La2O2Se in P-3m1; TPSS; directional harmonic mean hole mass ⟨1/mh*⟩⁻¹: 0.957 m0
ordered Mg0.5Zn0.5O in P3m1, No. 156, uniaxial strain ε = +0.8% along [0001]; MACE-MPA-0 (machine-learned potential); V/N: 12.3 Å³ per atom
fluorite-type cobalt disilicide, uniaxial strain ε = +1.2% along [111]; PBEsol (remark: without LO-TO splitting); maximum zone-center phonon frequency (no LO-TO splitting): 344 cm-1
Mo2Se3Te in Imm2, -0.75% biaxial strain in the (010) plane; PBE+D3(BJ); maximum first-shell bond length around selenium: 2.536 Å; perpendicular strain ε⊥ along the (010) normal: 0.342 %
Zn4AlVO8 in P2/m, No. 10; PBE; formation enthalpy: -1.81 eV/atom
MgAg2 in Fd-3m; PBEsol; formation enthalpy: -0.10 eV/atom
LaPb2NbO6 in Amm2, No. 38; MACE-MPA-0 (machine-learned potential); softest optical mode frequency at q = 0 (negative if unstable): 34.08 cm-1
HfSiO4 in P2; PBEsol0; theoretical band gap: 7.13 eV [experimental value: HfSiO4 (amorphous): band gap 6.0 eV]